Calculated properties

Formula	Symmetry	Case	Method	Result
bixbyite In2O3	Ia-3	neutral O vacancy, 40-atom cell, In-rich	DFT-r2SCAN	E_form 1.20 eV
NiAs-type PtSn	P63/mmc	(10-10) surface, 3.6 Å film	DFT-r2SCAN	average distance from each atom to its closest neighbor 2.653 Å; film thickness t from the outermost nuclear positions 1.869 Å; separation of the closest pair of atoms 2.653 Å